First-principles data

1. Sc3CoAl3Ge2 [P-62m, #189], +1% isotropic strain within the (10-10) plane: r²SCAN+rVV10 density of states within about 0.2 eV of the Fermi energy 0.295 states/eV per atom, energy relative to the unstrained structure 2.583 meV per atom, mean in-plane stress (negative in compression) 2.392 GPa
2. Ni2VPO7 [Cm]: MACE-MPA-0 (machine-learned potential) volume per atom 11.5 Å³/atom
3. NaKS [P4/nmm]: mBEEF ΔH_f -1.02 eV atom⁻¹
4. PbGe5 [Imm2, #44]: LDA K_0 62 GPa
5. ordered Ti0.5Zr0.5C [R-3m, #166]: r²SCAN calculated energy gap 0.00 eV
6. Co2SbAsS2 [P21], +2% uniaxial strain along [001]: PBEsol energy relative to the unstrained structure 5.445 meV per atom, uniaxial normal stress (compression negative) 5.733 GPa
7. La3SnO [Imm2]: BLYP density of states within about 0.2 eV of the Fermi energy 0.959 states/eV per atom
8. CdSnAs2 [P-4m2, #115]: mBEEF volume per atom 28.6 Å³/atom
9. Mg2CdZnO4 [P-4m2, #115]: r²SCAN+D3(BJ)-ATM (remark: doubtful: it includes the strain energy of another functional's geometry) ΔH_f -2.13 eV atom⁻¹
10. KGaO2 [I-42d, #122]: HSE06+BSE ground-state direct-exciton binding energy 0.556 eV, lowest dipole-allowed exciton energy 4.290 eV, refractive index n at 589 nm with electron-hole interaction 1.842
11. CaPbHf2O6 [Imm2, #44], +3% isotropic strain within the (100) plane: r²SCAN mean in-plane stress (negative in compression) 9.041 GPa
12. La2SSeH2 [P-3m1, #164]: RPA@r²SCAN ΔH_f -1.75 eV atom⁻¹